Computed values

rev-vdW-DF2 gives solid Cu(tmeda)(C6F12O3) (C6F12O3 has SMILES [O-]C(OC([O-])(C(F)(F)F)C(F)(F)F)(C(F)(F)F)C(F)(F)F) (molecular crystal, space group P1, 2 formula units per primitive cell) a mean Cu–O bond distance of 1.931 Å, a mean Cu–N bond distance of 2.040 Å, a shortest intermolecular d(F···H) of 2.37 Å, a shortest intermolecular d(F···C) of 3.09 Å, a minimum intermolecular F–F distance of 2.79 Å and a shortest intermolecular d(Cu···F) of 3.99 Å.